Within optB86b-vdW, V2Ni (space group Fmmm) (+2% biaxial strain in the (010) plane) is found to have a density of electronic states g(E) within roughly 0.2 eV on either side of the Fermi level of 1.033 states/eV per atom, an average band velocity magnitude at EF of 3.258 10⁵ m/s, an E(ε) − E(0) of 7.907 meV atom⁻¹ and an average in-plane stress (tensile positive) of 4.931 GPa. Within LDA, ZrCoZn (space group No. 63) (uniaxially strained by +1.6% along [001], zero transverse strain) is found to have a density of electronic states g(E) within roughly 0.2 eV on either side of the Fermi level of 0.591 states/eV per atom, an E(ε) − E(0) of 2.800 meV atom⁻¹ and a uniaxial stress σ (positive in tension) of 3.760 GPa. La2RhGa (space group No. 123) was studied in TM, where its density of electronic states g(E) within roughly 0.2 eV on either side of the Fermi level equals 0.775 states/eV per atom and its average band velocity magnitude at EF equals 4.119 10⁵ m/s. Within HSE06, CoPtNi (space group No. 44) is found to have a density of electronic states g(E) within roughly 0.2 eV on either side of the Fermi level of 0.348 states/eV per atom, a spin polarization near the Fermi level of -32.32 % and a largest atomic spin magnetic moment of 2.359 μB. Within WC, MnFeNiGa (space group F-43m) is found to have a density of electronic states g(E) within roughly 0.2 eV on either side of the Fermi level of 0.627 states/eV per atom, an average band velocity magnitude at EF of 1.628 10⁵ m/s, a spin polarization near the Fermi level of 84.62 % and a largest atomic spin magnetic moment of 2.705 μB. Within r2SCAN, Sc3CoAl3Ge2 (space group P-62m) (+0.5% biaxial strain in the (10-10) plane) is found to have a density of electronic states g(E) within roughly 0.2 eV on either side of the Fermi level of 0.296 states/eV per atom, an E(ε) − E(0) of 0.647 meV atom⁻¹ and an average in-plane stress (tensile positive) of 1.198 GPa. TiRh3 (space group Pm-3m) (+3% uniaxial strain along [111]) was studied in HSE03, where its density of electronic states g(E) within roughly 0.2 eV on either side of the Fermi level equals 0.670 states/eV per atom, its average band velocity magnitude at EF equals 5.138 10⁵ m/s, its E(ε) − E(0) equals 16.25 meV atom⁻¹ and its uniaxial stress σ (positive in tension) equals 12.31 GPa. Hf3ZrBi2P2 (space group P3m1) was studied in LDA, where its density of electronic states g(E) within roughly 0.2 eV on either side of the Fermi level equals 0.260 states/eV per atom.